Within r2SCAN+rVV10, a C atom (in CH3Ga; bonded to 3 H and Ga) of reacted GaMe3 (split into CH3Ga (on Ta) and 2 × CH3 (on Ta)) on bare Ta(110) (coverage 0.81 per nm²) (remark: other products may be lower) is found to have a length of the C–H bond of 1.09 Å, a length of the C–Ga bond of 1.96 Å and a perpendicular height above the outermost heavy atom of the adsorbate-free substrate of 4.1 Å. A Zn atom (with a share of the trapped electrons; neighbours O at 1.93, 2.00 and 2.05 Å; nearest metal Zn at 2.43 Å; 4.16 Å from the defect) at interstitial H (charge -1; as a hydroxyl; nearest metals Zn at 2.4 Å, Zn at 2.4 Å, Zn at 2.5 Å, Zn at 2.6 Å and Zn at 2.6 Å) in a-InZnO (In:Zn = 1:5) was studied in LAK on r2SCAN geometries (remark: such values missed their lab check; a learned potential made the glass; it may ionize in a larger cell; metals trap two of the electrons, and in HSE06 such forms are almost never as stable as charge +1; includes a lasting rearrangement of the glass), where its QCC C_Q for Zn-67 equals -17.4 MHz and its EFG tensor asymmetry equals 0.68. a regular As-As bond with added NH near the interface of Al2O3 on As-terminated GaAs(001) (1.0 Å deep in GaAs, interface 1, top As-terminated GaAs(001)/Al2O3 interface) was studied in HSE (remark: one site in one model; the passivant doesn't stay bonded at the defect), where its total spin magnetisation in charge state -2 equals 0.00 μ_B. The F_{O}-Sr_{Zr} complex in m-ZrO2 (charge state -1, at the O site coordinated by 3 Zr at 2.05–2.16 Å) was studied in r²SCAN (remark: such values missed their lab check, which had only other elements), where its initial-state shift in Zr 3d core-electron binding energy (ΔCEBE) from its perfect-crystal value, for a single atom 2.8 Å from the defect center equals 0.01 eV, its initial-state shift in Zr 3d core-electron binding energy (ΔCEBE) from its perfect-crystal value, for a single atom 3.1 Å from the defect center equals 0.06 eV and its initial-state shift in Zr 3d core-electron binding energy (ΔCEBE) from its perfect-crystal value, for a single atom 4.1 Å from the defect center equals -0.37 eV. The etch reaction CrF3(s) + Hhfac(g) → CrF2(hfac)(g) + HF(g) of CrF3 in its bulk form (R-3c) was studied in rev-vdW-DF2//r2SCAN+rVV10 (remark: only r2SCAN+rVV10 has a lab check's verdict), where its overall reaction energy per atom removed equals 2.37 eV. An O atom (bonded to 1 In and 3 Zn; 2.92 Å from the defect) at an O vacancy with one H 4.3 Å away (charge -1; as H on metal; the missing O was bonded to 2 In and 2 Zn; the metals nearest to the vacant site are In at 1.7 Å, Zn at 1.9 Å, Zn at 2.0 Å, Zn at 2.6 Å and Zn at 3.3 Å) in a-In–Ga–Zn–O with cation ratio In:Ga:Zn = 1:1:2 was studied in r²SCAN (remark: not checked against measurements; a learned potential made the glass; it may ionize in a larger cell; metals trap two of the electrons, and in HSE06 such forms are almost never as stable as charge +1; includes a lasting rearrangement of the glass; without the cell's charged background, about 0.2 eV higher per unit of positive charge; with the core hole its sign may differ), where its initial-state O 1s core-level binding energy shift relative to the O average in the defect-free film equals 0.07 eV and its initial-state O 1s core-level binding energy shift relative to the same atom in the defect-free structure equals -0.01 eV. Within rev-vdW-DF2//r2SCAN+rVV10, the etch step *GaF2 + HF(g) → *GaF2-F + H (on 1 N) (HF splitting its H-F bond) on 3/4-ML F-covered GaN(0001) (ML = one F per top Ga) (1.05 nm² slab cell) (remark: not checked against measurements; the polar slab has an unscreened field) is found to have an E_ads before reaction (negative = bound) of -1.03 eV. The band of the Si-N stretch of NH2 bonded to Si (2 modes per cell) at the reacting site before the step N-H* + SiMe3Cl → N-SiMe3* + HCl on β-Si3N4(0001) with 6.0 NH2 and 6.0 NH per nm² (1.5 nm² cell) was studied in r2SCAN+rVV10, where its average length of the bonds undergoing the stretching vibration equals 1.728 Å and its Cartesian force constant of the bonded pair projected onto the bond axis equals 20.2 eV/Å². The reaction Ge-Ge + H2 → Ge-H + H-Ge of one molecule with one Ge-Ge bond in amorphous GeSe (mean over 3 typical bonds) was studied in r2SCAN on r2SCAN+rVV10 geometries (remark: the same calculation in r2SCAN+rVV10 missed its lab check on reaction energies; a learned potential made the glass; many such bonds gave no path; at some sites it includes a lasting rearrangement of the glass), where its ΔE_rxn (vs. free molecule + empty glass, negative = favourable) equals 0.72 eV. An O atom (bonded to 2 In and 1 Ga; 2.78 Å from the defect) at an O vacancy holding one H (charge +1; as H on metal; the missing O was bonded to 4 In; nearest metals In at 2.2 Å, In at 2.4 Å, In at 2.6 Å, In at 2.7 Å and Ga at 2.9 Å) in a-InGaO (In:Ga = 3:1) was studied in LAK on r2SCAN geometries (remark: such values missed their lab check; a learned potential made the glass), where its electric quadrupole coupling constant C_Q of the O-17 nucleus equals 4.06 MHz. La/K co-doped perovskite BaTiO3 (1 La_Ba + 1 K_Ba per 8 f.u.) (stress-free monoclinic cell (Cm), most stable ordering examined, a ≤ b ≤ c in pseudocubic notation, constant-strain values for one domain at 0 K) was studied in r2SCAN+rVV10 with PBEsol's Born charges and ε∞ (remark: this method missed its lab check; seems to include a switch that may be irreversible; the cell is polar, so this may be a frozen ferroelectric's response), where its dielectric constant along b between fields of ±1 MV/cm equals 280, its induced polarisation along the b axis at 1 MV/cm, in the stiffer sense equals 5.50 μC/cm2, its energy storage density at 1 MV/cm along b, in the stiffer direction equals 2.57 J/cm³, its induced polarization along b at 1 MV/cm for the field polarity with the larger response equals 43.87 μC/cm2 and its charged energy density for a b-axis field of 1 MV/cm with the dielectrically softer polarity equals 4.94 J/cm³. Within TASK on r2SCAN geometries, Ce-substituted α-Ga2O3 (R-3c) ([Ce] = 1.3×10²¹ cm⁻³, 3.12% of Ga sites) (periodic dopants in charge state q = 0, undoped lattice parameters from r2SCAN, w/o SOC) (remark: the same calculation in HSE06 missed its lab check; dopant states pin the Fermi level, so the carrier count is an estimate) is found to have a theoretical ΔE_g on doping (host-like band edges) of 0.153 eV. Within PBE0-D3(BJ)//ωB97X-D3(BJ), the gas-phase abstraction Rh(MeCp)(chd) + H → Rh(cyclo[CH2CHCHCHCHCH])(MeCp) + H2 (chd: 1,3-cyclohexadiene) (remark: the same calculation in ωB97M-V missed its lab check on activation energies) is found to have a H(TS) − H(separated reactants) at 298 K on the doublet (S = 1/2) surface of -4.4 kJ mol⁻¹. Within HSE, B on In's site in InAl3P4 (P-43m) (an ordered alloy) is found to have a nearest-neighbour distance d_NN of B (neighbour: P), charge 0 of 2.07 Å and a distance of the B atom from the lattice site, charge 0 of 0.02 Å. Within r2SCAN+rVV10, Ta(NtBu)(NEt2)3 adsorbed on bare bixbyite In2O3(111) (not dissociated, surface concentration 0.56E14 cm-2) is found to have an adsorbate charge state from Bader charge analysis (net charge, electron gain negative) of 0.20 e and an E_vac(after adsorption) − E_vac(before adsorption) of -0.91 eV. Within GGA-PBEsol, a lone W adatom on Cu(111) with W substituting for one in four surface-layer atoms (remark: the added element's arrangement is assumed) is found to have a shortest distance to an Cu atom at the transition state of the lowest-barrier hop of 2.28 Å, an elevation above the unadsorbed surface's outermost atom at the activated state of the easiest hop of 1.47 Å, a Bader charge at the saddle point of the lowest-barrier hop of 0.22 e and a size of the adatom's Hirshfeld spin moment at the activated state of the easiest hop of 0.00 μ_B. Within optB88-vdW//rev-vdW-DF2, H* on F-precovered, Si-terminated tetragonal WSi2(112) (16.9 F/nm²) (slab cell with a surface area of 1.24 nm²) (remark: the same calculation in rev-vdW-DF2 missed its lab check on clean surfaces; the surface itself rearranges; the layer rearranges into a lower form than its reference; the layer has a lower arrangement that the search missed; may include a further rebuilding of the surface) is found to have a ΔE_f (vs. H2(g)) of -0.24 eV and a ΔE_ads relative to the clean surface (positive = weaker adsorption) of 0.34 eV. Within RPBE on rescaled rev-vdW-DF2 geometries, interstitial nitrogen beneath the stepped Ru(10-15) surface (weakest-bound of 5 N_ads per cell (4.9 nm⁻²) taken to its lowest-energy site with depth between 2.15 and 4.3 Å, the rest remaining N_ads) (remark: the same calculation in rev-vdW-DF2 missed its lab check on pure metals) is found to have an energy with respect to surface-adsorbed N of 2.57 eV. Within r2SCAN+rVV10, a single Sb adatom on monolayer 1T-ZrS2 (remark: not checked against measurements) is found to have an adsorption energy referenced to the isolated gas-phase atom (negative if bound) of -0.804 eV. Within PBEsol on r2SCAN geometries, vacancy-mediated migration of vanadium in RuSi (Pm-3m, #221) (Ru-site substitutional–vacancy pair, vacancy also on the Ru site) (remark: not checked against measurements) is found to have a binding energy of the solute–vacancy pair (positive values mean binding) of -0.19 eV. Within G0W0@ωB97X-D3(BJ)//ωB97X-D3(BJ), gaseous SnH2Cl (name: chlorodihydridotin) (remark: not checked against measurements) is found to have an ionization energy of occupied level 1, counted from the highest, degenerate levels grouped of 9.0 eV, an ionization energy of occupied level 2, counted from the highest, degenerate levels grouped of 11.3 eV, an ionization energy of occupied level 3, counted from the highest, degenerate levels grouped of 11.7 eV, an ionization energy of occupied level 4, counted from the highest, degenerate levels grouped of 11.9 eV, an ionization energy of occupied level 5, counted from the highest, degenerate levels grouped of 12.5 eV and an ionization energy of occupied level 6, counted from the highest, degenerate levels grouped of 12.6 eV. the intermediate in the aqueous cleavage of the Si-N bond of Si(OPO(OH)2)(OH)2-NHSiH3 (a cluster model of nitride in phosphoric acid) by OH⁻ with N(CH3)4⁺ (3 further explicit waters, etchant at 1 mol/L, its parts already together, associative path; at this point: adduct) was studied in B3LYP-D4/C-PCM, where its Si-N bond distance (bond to the leaving group) equals 2.015 Å. An O atom (of a hydroxyl; neighbours Ga at 1.89 Å (which has 5 O), Zn at 1.95 Å (4 O); H at 0.985 Å; 0.99 Å from the defect) at interstitial H (charge -1; as a hydroxyl; nearest metals Zn at 2.4 Å, Zn at 2.5 Å, Ga at 2.5 Å, In at 2.8 Å and Ga at 3.0 Å) in a-In–Ga–Zn–O with cation ratio In:Ga:Zn = 2:1:3 was studied in r²SCAN (remark: not checked against measurements; a learned potential made the glass; metals trap two of the electrons, and in HSE06 such forms are almost never as stable as charge +1; includes a lasting rearrangement of the glass; without the cell's charged background, about 0.2 eV higher per unit of positive charge; with the core hole its sign may differ), where its initial-state O 1s core-level binding energy shift relative to the O average in the defect-free film equals 0.29 eV and its initial-state O 1s core-level binding energy shift relative to the same atom in the defect-free structure equals 0.23 eV. an antiparallel bilayer of CdI2-type ZnBr2 on ZrSe2 in AbC CbA stacking (registry given bottom first, anions in caps, strained to a shared lattice constant a) was studied in rev-vdW-DF2 (remark: not checked against measurements; sensitive to the choice of valence shells), where its total energy relative to the AbC AcB stacking equals 66.13 meV per unit cell and its vertical separation between the closest atomic planes of neighboring layers equals 3.718 Å. The reaction O-H* + SiMeCl3 → O-SiMeCl2* + HCl (first ligand exchange) on hydroxylated monoclinic HfO2(-111), with 2.3 terminal OH and 2.3 bridging OH per nm² (1.31 nm² cell) was studied in transition-state theory on RPBE//r2SCAN+rVV10 (remark: r2SCAN+rVV10 missed its lab check on barriers; a lower path may exist), where its log10(r/s⁻¹) per free site from the gas at 1 Torr and 200 °C equals -11.4, its log10(r/s⁻¹) per free site from the gas at 1 Torr and 300 °C equals -9.3 and its log10(r/s⁻¹) per free site from the gas at 1 Torr and 400 °C equals -7.8. Within LAK on r2SCAN geometries, a Ga atom (neighbours O at 1.83, 1.89, 1.90 and 1.91 Å; H at 1.74 Å; nearest metal In at 2.90 Å; 1.74 Å from the defect) at interstitial H (charge -1; as H on metal; nearest metals Ga at 1.7 Å, In at 1.9 Å, In at 2.4 Å, Ga at 2.9 Å and Ga at 3.4 Å) in a-InGaO (In:Ga = 1:2) (remark: such values missed their lab check; a learned potential made the glass; usually not the lowest form at this charge) is found to have a ⁷¹Ga QCC (C_Q) of 18.7 MHz and an EFG tensor asymmetry of 0.14. ZnTe (F-43m) with N on 6.25% of the Te sites (1.1×10²¹ cm⁻³) (periodic array of neutral dopants, at the undoped r2SCAN+rVV10 lattice, no spin-orbit coupling) was studied in HSE06 on r2SCAN geometries (remark: not checked against measurements), where its E(lowest split CBM level, doped) − E_CBM(undoped) equals -0.557 eV, its fraction of conduction-band-edge spectral weight in the lowest of the split levels equals 77 %, its ΔE_C on doping, 2nd-lowest sublevel of the split edge equals 0.951 eV, its spectral weight of the second-lowest level of the split conduction band edge equals 11 %, its change in energy on doping of the third-lowest component of the split conduction band edge equals 1.391 eV and its SW of the third-lowest conduction-band-edge sublevel equals 9 %. Within detailed balance with unit sticking on r2SCAN+rVV10//rev-vdW-DF2, HCl on Al/Ru-terminated RuAl(110) (remark: the same calculation in rev-vdW-DF2 missed its lab check on binding energies; the slab's lower magnetic state isn't used) is found to have a log10 of the desorption rate constant in s⁻¹ at 200 °C of 9.5, a log10 of the desorption rate constant in s⁻¹ at 300 °C of 10.2 and a log10 of the desorption rate constant in s⁻¹ at 400 °C of 10.8. An In atom (bonded to 5 O; to 6 O without the defect; 2.40 Å from the defect) at an O vacancy (charge 0; the missing O was bonded to 1 In, 1 Ga and 2 Zn; nearest metals Ga at 1.5 Å, Zn at 1.7 Å, Zn at 2.1 Å, In at 2.4 Å and Zn at 3.4 Å) in a-In–Ga–Zn–O with cation ratio In:Ga:Zn = 4:2:3 was studied in r²SCAN (remark: not checked against measurements; a learned potential made the glass; with the core hole its sign may differ), where its initial-state In 1s core-level binding energy shift relative to the In average in the defect-free film equals 0.23 eV and its initial-state In 1s core-level binding energy shift relative to the same atom in the defect-free structure equals 0.30 eV. Within HSE06-D3(BJ)//r2SCAN+rVV10, the reaction In-O-H* + AlMe3 → In-O-AlMe2* + CH4 (next cycle's ligand exchange; following O-H* + InMe3 → O-InMe2* + CH4 and then O-InMe2* + H2O → O-InMe(OH)* + CH4 and then O-InMe(OH)* + H2O → O-In(OH)2* + CH4; the grafted In is bonded to one O and one OH of the surface) on α-cristobalite SiO2(101) with 4.9 single silanols per nm² (1.63 nm² cell) (remark: the starting surface has a lower form) is found to have a theoretical thin-slab band gap including surface states before the reaction of 6.17 eV, a vacuum-referenced highest occupied level of the unreacted slab of -8.52 eV, a lowest unoccupied eigenvalue of the slab prior to the step (E_vac = 0) of -2.35 eV, a theoretical thin-slab band gap including surface states after the reaction and removal of any gaseous product of 4.28 eV, a top of the slab's occupied states referenced to vacuum after the step once any gaseous product has left of -6.70 eV and a lowest unoccupied energy level of the product slab with respect to vacuum, without any gaseous by-product of -2.41 eV. Within PBEsol ΔSCF on r2SCAN+rVV10 geometries, a surface Mo atom (bonded to 10 Mo, and to F of the adsorbate; 0.1 Å above the adsorbate-free surface's top heavy atom) beside intact adsorbed SiMe3F on clean Mo(110) surface (adsorbed at a surface density of 0.89 × 10¹⁴ per cm²) (remark: its lab check passed, but had no case like this; at best metastable, as a reacted form is lower) is found to have a Mo 3d5/2 core-level binding energy relative to E_F (calibrated against one experimental peak) of 227.83 eV and a XPS chemical shift of Mo 3d5/2 from the substrate component of -0.07 eV. Diffusion of interstitial O in ZrC (Fm-3m, #225) (in its equilibrium configuration O kicks out a host C atom and occupies its site) was studied in PBEsol + harmonic transition-state theory on rescaled r2SCAN geometries and vibrations (remark: not checked against measurements; most of the impurity would be trapped at vacancies, so a measured diffusivity would be lower; reaching this path from the most stable site may cost more), where its common logarithm of the diffusion constant in m² s⁻¹ at 100 °C equals -37.3, its common logarithm of the diffusion constant in m² s⁻¹ at 400 °C equals -24.1, its common logarithm of the diffusion constant in m² s⁻¹ at 800 °C equals -18.0, its activation energy for diffusion from the Arrhenius slope at 400 °C equals 2.19 eV and its log10 of the diffusion pre-exponential factor D_0 (m²/s) at 400 °C equals -7.7.